Computed values

Q: What does optB88-vdW//rev-vdW-DF2 give for CH$_{2}$CCHNCH* → CH$_{2}$CCHN* + CH* on the Al/Cu-terminated θ-CuAl$_{2}$(101) surface (remark: the same calculation in rev-vdW-DF2 missed its lab check; the surface itself rearranges)?
A: The activation energy (E$_{a}$) relative to the adsorbed reactant state is 1.17 eV.

Q: What does optB88-vdW//rev-vdW-DF2 give for H$_{2}$O* → OH* + H* on Mo(321) precovered with 7.2 Cl/nm² (surface cell area 1.11 nm²) (remark: the same calculation in rev-vdW-DF2 missed its lab check on clean surfaces' barriers)?
A: The activation energy (E$_{a}$) relative to the adsorbed reactant state is 0.32 eV, the reverse barrier referenced to the products adsorbed separately is 1.59 eV and the transition-state energy relative to that on the clean surface, both referenced to the gas phase is 0.10 eV.

Q: What does optB88-vdW//rev-vdW-DF2 give for SiH$_{4}$* → SiH$_{3}$* + H* on Si-terminated NbSi$_{2}$(10$\bar{1}$2) with 13.7 Si/nm² preadsorbed (surface cell area 1.53 nm²) (remark: the same calculation in rev-vdW-DF2 missed its lab check on clean surfaces' barriers; the layer has a lower arrangement that the search missed)?
A: The activation energy (E$_{a}$) relative to the adsorbed reactant state is 0.76 eV, the reverse barrier referenced to the products adsorbed separately is 1.64 eV and the saddle-point energy with respect to the gaseous reactant is 0.41 eV.

Task: estimate the RPBE//rev-vdW-DF2 result for cleavage of one Al–N(CH$_{3}$)$_{2}$ bond in adsorbed Al(N(CH$_{3}$)$_{2}$)3 to give Al(N(CH$_{3}$)$_{2}$)2* + N(CH$_{3}$)$_{2}$* on the Al-terminated RuAl(100) slab precovered by 16.1 O atoms per nm² (surface cell area 1.61 nm²) (remark: the surface itself rearranges; the layer rearranges into a lower form than its reference; counts from the reactant's rearranged layer; the top may be too high, as its layer is in a higher form than the reactant's; may include a further rebuilding of the surface; only an estimate, as no saddle converged).
Answer: activation energy (E$_{a}$) relative to the adsorbed reactant state 1.27 eV

Q: What does RPBE//rev-vdW-DF2 give for the reaction Ni(PF$_{3}$)$_{4}$* → Ni(PF$_{3}$)$_{3}$* + PF$_{3}$* on Ni/Si-terminated NiSi(111) precovered with 1.9 PF$_{3}$ per nm² (surface cell area 1.54 nm²) (remark: the reactant is unbound in this method, so this means little)?
A: The activation energy (E$_{a}$) relative to the adsorbed reactant state is 2.04 eV.

Q: What does RPBE//rev-vdW-DF2 give for the reaction IrCp(CO)2* → Ir(CO)2* + (Cp)* on Ir(111) precovered with 1.9 (Cp) per nm² (1.61 nm² cell) (remark: an adsorbate's ring lies on the surface, and has nearly left its metal; the layer has a lower arrangement that the search missed)?
A: The activation energy (E$_{a}$) relative to the adsorbed reactant state is 0.53 eV.

Q: What does rev-vdW-DF2 give for the reaction Si2H6* → SiH3SiH2* + H* on Si-terminated tetragonal MoSi2(112) precovered with 4.0 PF3 per nm² (1.24 nm² cell) (remark: this method missed its lab check on clean surfaces' barriers; the surface itself rearranges; the layer rearranges into a lower form than its reference; an adsorbed state may be short-lived; the layer has a lower arrangement that the search missed; counts from the reactant's rearranged layer; the top may be too high, as its layer is in a higher form than the reactant's; the search may have missed a lower arrangement of the layer)?
A: The activation energy (E$_{a}$) relative to the adsorbed reactant state is 0.50 eV.

Task: estimate the RPBE//rev-vdW-DF2 result for the reaction CH3OH* → CH3* + OH* on Ru(10-15) precovered with 2.4 Me-amd per nm² (1.69 nm² cell, Me-amd: N,N'-dimethylacetamidinate) (remark: the reactant is unbound in this method, so this means little).
Answer: activation energy (E$_{a}$) relative to the adsorbed reactant state 1.33 eV

Task: estimate the RPBE//rev-vdW-DF2 result for the decomposition of Al(CH$_{3}$)$_{2}$Cl* to Al(CH$_{3}$)$_{2}$* + Cl* over aluminum-terminated Al$_{3}$Ta(110) with preadsorbed carbon (8.6 atoms/nm²) (surface cell area 1.4 nm²) (remark: the surface itself rearranges; an adsorbed state may be short-lived; it may split as it lands; the layer has a lower arrangement that the search missed; may include a further rebuilding of the surface; further bonds break past the saddle).
Answer: activation energy (E$_{a}$) relative to the adsorbed reactant state 0.50 eV

Task: estimate the rev-vdW-DF2 result for the reaction Ni(iPr-amd)2* → Ni(iPr-amd)* + iPr-amd* on Al-terminated NiAl(100) (iPr-amd: N,N'-diisopropylacetamidinate) (remark: this method missed its lab check; an adsorbed state has a lower form, perhaps behind a barrier; the path may rise further; only an estimate, as no saddle converged).
Answer: activation energy (E$_{a}$) relative to the adsorbed reactant state 0.35 eV

Task: estimate the r2SCAN+rVV10//rev-vdW-DF2 result for the surface reaction Si$_{3}$H$_{8}$* → SiH$_{3}$SiHSiH$_{3}$* + H* on silicon-terminated CoSi$_{2}$(111) precovered with 3.6 CO/nm² (surface cell area 1.12 nm²) (remark: the same calculation in rev-vdW-DF2 missed its lab check on clean surfaces' barriers).
Answer: activation energy (E$_{a}$) relative to the adsorbed reactant state 0.48 eV

Task: estimate the optB88-vdW//rev-vdW-DF2 result for the elementary step H$_{2}$* → 2H* on Rh(111) with a F precoverage of 11.9 × 10¹⁴ atoms/cm² (surface cell area 1.01 nm²) (remark: the same calculation in rev-vdW-DF2 missed its lab check on clean surfaces' barriers; the saddle has no imaginary mode on a rigid slab; the saddle is mainly another motion than the bond's breaking).
Answer: activation energy (E$_{a}$) relative to the adsorbed reactant state 0.79 eV, reverse barrier referenced to the products adsorbed separately 0.04 eV, saddle-point energy with respect to the gaseous reactant 0.52 eV and transition-state energy relative to that on the clean surface, both referenced to the gas phase 0.87 eV

Q: What does rev-vdW-DF2 give for the surface reaction cyclo[CH$_{2}$CH$_{2}$CH$_{2}$CHCH]* -> cyclo[CH$_{2}$CH$_{2}$CHCHCH]* + H* on the (001) face of η2-CuAl, Al/Cu-terminated, in the b < c < a setting (remark: this method missed its lab check)?
A: The activation energy (E$_{a}$) relative to the adsorbed reactant state is 1.05 eV and the saddle-point energy with respect to the gaseous reactant is -0.25 eV.

Q: What does optB88-vdW//rev-vdW-DF2 give for the reaction HfCpNCl2* → HfNCl2* + (Cp)* on Hf/N-terminated HfN(100) (remark: the same calculation in rev-vdW-DF2 missed its lab check; the saddle is mainly another motion than the bond's breaking)?
A: The activation energy (E$_{a}$) relative to the adsorbed reactant state is 1.74 eV.

Q: What does rev-vdW-DF2 give for the reaction CN* → C* + N* on Al-terminated D023-ZrAl3(110) (remark: this method missed its lab check)?
A: The activation energy (E$_{a}$) relative to the adsorbed reactant state is 1.18 eV.

Q: What does rev-vdW-DF2 give for the reaction Mo((CH3)3CN)(N(CH3)2)2* → Mo((CH3)3CN)(N(CH3)2)* + N(CH3)2* on Si-terminated Mo5Si3(110) (remark: this method missed its lab check; the barrier may be too low, as DFT didn't follow the whole path)?
A: The activation energy (E$_{a}$) relative to the adsorbed reactant state is 0.06 eV.

Task: estimate the optB88-vdW//rev-vdW-DF2 result for the reaction HMe-amd* → Me-amd* + H* on Al-terminated Ni2Al3(10-11) (HMe-amd: N,N'-dimethylacetamidine, Me-amd: N,N'-dimethylacetamidinate) (remark: the same calculation in rev-vdW-DF2 missed its lab check).
Answer: activation energy (E$_{a}$) relative to the adsorbed reactant state 1.07 eV and saddle-point energy with respect to the gaseous reactant -1.62 eV

Task: estimate the optB88-vdW//rev-vdW-DF2 result for the reaction Ni(CH2CHCH2)(Cp)* → Ni(CH2CHCH)(Cp)* + H* on Ni-terminated δ-Ni2Si(100) (axes b < a < c) precovered with 22.9 Ni per nm² (surface cell area 1.05 nm²) (remark: the same calculation in rev-vdW-DF2 missed its lab check on clean surfaces' barriers; an adsorbate's ring lies on the surface, and has nearly left its metal; an adsorbed state may be short-lived; the barrier may be too high, as the path starts above the reactants' lowest state; the program warned about an electronic state).
Answer: activation energy (E$_{a}$) relative to the adsorbed reactant state 0.52 eV

Q: What does r2SCAN+rVV10//rev-vdW-DF2 give for the elementary step Zn(C$_{2}$H$_{5}$)(acac)* ⟶ C$_{2}$H$_{5}$* + Zn(acac)* on a Co(0001) slab (acac: acetylacetonate) (remark: the same calculation in rev-vdW-DF2 missed its lab check; a bond is so stretched that an adsorbate may be little more than its pieces)?
A: The activation energy (E$_{a}$) relative to the adsorbed reactant state is 0.07 eV.